Computed values

amorphous In-Ga-Zn oxide (In:Ga:Zn = 1:3:2), In atom (bonded to 6 O at 2.09 to 2.26 Å), defect-free, quenched sample 4 by r²SCAN (remark: such values missed their lab check, which had only other elements; a learned potential made the glass) → ¹¹⁵In NQCC (C_Q) -140 MHz, η_Q 0.52
amorphous In-Zn oxide (In:Zn = 5:1), In atom (bonded to 5 O; 3.14 Å from the defect) at interstitial H (charge -1; as a hydroxyl; nearest metals In at 2.4 Å, In at 2.6 Å, In at 2.6 Å, In at 2.9 Å and In at 3.0 Å) by LAK on r2SCAN geometries (remark: such values missed their lab check, which had only other elements; a learned potential made the glass; it may ionize in a larger cell; metals trap two of the electrons, and in HSE06 such forms are almost never as stable as charge +1; includes a lasting rearrangement of the glass) → ¹¹⁵In NQCC (C_Q) 249 MHz
amorphous 2:1:2 indium-gallium-zinc oxide, In atom (with a share of the trapped electrons; neighbours O at 2.15, 2.19, 2.32, 2.44 and 2.61 Å; nearest metal In at 2.83 Å; 2.63 Å from the defect) at interstitial H (charge -1; as a hydroxyl; nearest metals Ga at 2.3 Å, In at 2.4 Å, In at 2.6 Å, Zn at 2.7 Å and In at 2.9 Å) by HSE06 on r2SCAN geometries (remark: such values missed their lab check, which had only other elements; a learned potential made the glass; metals trap two of the electrons, and in HSE06 such forms are almost never as stable as charge +1) → ¹¹⁵In NQCC (C_Q) -405 MHz, η_Q 0.55
amorphous In-Ga-Zn oxide (In:Ga:Zn = 10:1:1), In atom (with a share of the trapped electrons; neighbours O at 2.16, 2.24, 2.26 and 2.28 Å; nearest metal In at 2.76 Å; 5.26 Å from the defect) at interstitial H (charge -1; as a hydroxyl; nearest metals Zn at 2.5 Å, In at 2.6 Å, In at 2.6 Å, In at 3.0 Å and In at 3.3 Å) by HSE06 on r2SCAN geometries (remark: such values missed their lab check, which had only other elements; a learned potential made the glass; it may ionize in a larger cell; metals trap two of the electrons, and in HSE06 such forms are almost never as stable as charge +1; the sign means little, as η is near 1) → ¹¹⁵In NQCC (C_Q) -329 MHz, η_Q 0.87
amorphous 5:1:6 indium-gallium-zinc oxide, In atom (bonded to 4 O; 3.77 Å from the defect) at interstitial H (charge +1; as a hydroxyl; nearest metals In at 2.5 Å, In at 2.7 Å, In at 2.7 Å, Zn at 2.8 Å and Zn at 3.0 Å) by LAK on r2SCAN geometries (remark: such values missed their lab check, which had only other elements; a learned potential made the glass) → ¹¹⁵In NQCC (C_Q) 302 MHz
amorphous In-Ga-Zn oxide (In:Ga:Zn = 3:1:1), In atom (bonded to 5 O at 2.08 to 2.25 Å), defect-free, quenched sample 4 by HSE06 on r2SCAN geometries (remark: such values missed their lab check, which had only other elements; a learned potential made the glass) → ¹¹⁵In NQCC (C_Q) 313 MHz
amorphous InGaZnO4 of low density (5.24 g/cm³), In atom (bonded to 4 O; 3.29 Å from the defect) at interstitial H (charge -1; as H on metal; nearest metals Zn at 1.6 Å, Zn at 2.6 Å, Ga at 2.7 Å, Zn at 3.1 Å and In at 3.1 Å) by HSE06 on r2SCAN geometries (remark: such values missed their lab check, which had only other elements; a learned potential made the glass; usually not the lowest form at this charge) → ¹¹⁵In NQCC (C_Q) 364 MHz
amorphous 2:2:1 indium-gallium-zinc oxide, In atom (bonded to 5 O at 2.04 to 2.47 Å), defect-free, melt-quenched sample 4 by r2SCAN with semicore states (remark: such values missed their lab check, which had only other elements; a learned potential made the glass) → ¹¹⁵In NQCC (C_Q) -180 MHz
amorphous 4:2:3 indium-gallium-zinc oxide, In atom (neighbours O at 2.15, 2.17, 2.27, 2.28 and 2.31 Å; H at 1.80 Å; nearest metal In at 3.04 Å; 1.8 Å from the defect) at interstitial H (charge -1; as H on metal; nearest metals In at 1.8 Å, Zn at 2.3 Å, In at 2.8 Å, Zn at 3.0 Å and Zn at 3.1 Å) by r²SCAN (remark: such values missed their lab check, which had only other elements; a learned potential made the glass; usually not the lowest form at this charge; the sign means little, as η is near 1) → ¹¹⁵In NQCC (C_Q) 230 MHz, η_Q 0.90
amorphous indium-gallium oxide (1:1 In:Ga), In atom (bonded to 6 O; to 5 O without the defect; 3.34 Å from the defect) at an O vacancy holding one H (charge +1; as H on metal; the missing O was bonded to 3 In and 1 Ga; nearest metals Ga at 1.8 Å, In at 2.3 Å, In at 2.4 Å, Ga at 3.2 Å and In at 3.3 Å) by HSE06 on r2SCAN geometries (remark: such values missed their lab check, which had only other elements; a learned potential made the glass) → ¹¹⁵In NQCC (C_Q) 299 MHz
amorphous 5:1:3 indium-gallium-zinc oxide, In atom (bonded to 5 O at 2.10 to 2.14 Å), defect-free, melt-quenched sample 3 by r2SCAN with semicore states (remark: such values missed their lab check, which had only other elements; a learned potential made the glass) → ¹¹⁵In NQCC (C_Q) 189 MHz
amorphous indium-gallium oxide (3:1 In:Ga), In atom (bonded to 5 O at 2.04 to 2.13 Å), defect-free, melt-quenched sample 1 by LAK on r2SCAN geometries (remark: such values missed their lab check, which had only other elements; a learned potential made the glass) → ¹¹⁵In NQCC (C_Q) 266 MHz
amorphous In-Ga-Zn oxide (In:Ga:Zn = 3:2:1), In atom (bonded to 6 O; 3.61 Å from the defect) at interstitial H (charge +1; as a hydroxyl; nearest metals In at 2.5 Å, In at 2.7 Å, In at 2.7 Å, In at 2.9 Å and Ga at 2.9 Å) by r²SCAN (remark: such values missed their lab check, which had only other elements; a learned potential made the glass) → ¹¹⁵In NQCC (C_Q) -47 MHz, η_Q 0.59
amorphous 3:1:2 indium-gallium-zinc oxide, In atom (bonded to 5 O at 2.08 to 2.16 Å), defect-free, melt-quenched sample 1 by HSE06 on r2SCAN geometries (remark: such values missed their lab check, which had only other elements; a learned potential made the glass) → ¹¹⁵In NQCC (C_Q) -233 MHz
am-In₂O₃, In atom (bonded to 5 O; 2.82 Å from the defect) at interstitial H (charge -1; as a hydroxyl; nearest metals In at 2.5 Å, In at 2.5 Å, In at 2.6 Å, In at 2.8 Å and In at 2.8 Å) by HSE06 on r2SCAN geometries (remark: such values missed their lab check, which had only other elements; a learned potential made the glass; it may ionize in a larger cell; metals trap two of the electrons, and in HSE06 such forms are almost never as stable as charge +1; includes a lasting rearrangement of the glass) → ¹¹⁵In NQCC (C_Q) 132 MHz
amorphous 1:1:2 indium-gallium-zinc oxide, In atom (bonded to 6 O at 2.11 to 2.27 Å), defect-free, melt-quenched sample 4 by LAK on r2SCAN geometries (remark: such values missed their lab check, which had only other elements; a learned potential made the glass) → ¹¹⁵In NQCC (C_Q) -169 MHz
amorphous indium-gallium oxide (2:1 In:Ga), In atom (bonded to 7 O; 2.68 Å from the defect) at interstitial H (charge -1; as a hydroxyl; nearest metals In at 2.4 Å, In at 2.6 Å, In at 2.7 Å, In at 2.8 Å and Ga at 3.1 Å) by r²SCAN (remark: such values missed their lab check, which had only other elements; a learned potential made the glass; metals trap two of the electrons, and in HSE06 such forms are almost never as stable as charge +1; the sign means little, as η is near 1) → ¹¹⁵In NQCC (C_Q) -287 MHz, η_Q 0.95
amorphous 4:1:1 indium-gallium-zinc oxide, In atom (bonded to 5 O; 2.26 Å from the defect) at interstitial H (charge +1; as a hydroxyl; nearest metals In at 2.3 Å, In at 2.6 Å, Zn at 2.6 Å, In at 2.6 Å and In at 2.8 Å) by HSE06 on r2SCAN geometries (remark: such values missed their lab check, which had only other elements; a learned potential made the glass; the sign means little, as η is near 1) → ¹¹⁵In NQCC (C_Q) -202 MHz
amorphous 2:1:1 indium-gallium-zinc oxide, In atom (bonded to 5 O; 3.90 Å from the defect) at an O vacancy holding two H (charge 0; as two H on metals; the missing O was bonded to 1 In, 1 Ga and 2 Zn; nearest metals In at 1.9 Å, Ga at 2.0 Å, Zn at 2.1 Å, Zn at 2.2 Å and Zn at 3.6 Å) by HSE06 on r2SCAN geometries (remark: such values missed their lab check, which had only other elements; a learned potential made the glass) → ¹¹⁵In NQCC (C_Q) -303 MHz
amorphous In-Zn oxide (In:Zn = 1:1), In atom (bonded to 6 O at 2.14 to 2.32 Å), defect-free, quenched sample 3 by r²SCAN (remark: such values missed their lab check, which had only other elements; a learned potential made the glass) → ¹¹⁵In NQCC (C_Q) -102 MHz, η_Q 0.87
amorphous 1:1:4 indium-gallium-zinc oxide, In atom (bonded to 6 O; 3.47 Å from the defect) at an O vacancy (charge 0; the missing O was bonded to 1 In, 1 Ga and 1 Zn; nearest metals Ga at 1.4 Å, In at 1.8 Å, Zn at 2.5 Å, In at 3.5 Å and In at 3.5 Å) by HSE06 on r2SCAN geometries (remark: such values missed their lab check, which had only other elements; a learned potential made the glass) → ¹¹⁵In NQCC (C_Q) 116 MHz
amorphous 1:2:1 indium-gallium-zinc oxide, In atom (with a share of the trapped electrons; neighbours O at 2.15, 2.15 and 2.15 Å; nearest metal Ga at 2.67 Å; 2.5 Å from the defect) at interstitial H (charge -1; as a hydroxyl; nearest metals Ga at 2.4 Å, In at 2.5 Å, Ga at 3.0 Å, In at 3.3 Å and Ga at 3.3 Å) by r²SCAN (remark: such values missed their lab check, which had only other elements; a learned potential made the glass; metals trap two of the electrons, and in HSE06 such forms are almost never as stable as charge +1; includes a lasting rearrangement of the glass; the sign means little, as η is near 1) → ¹¹⁵In NQCC (C_Q) -362 MHz, η_Q 0.94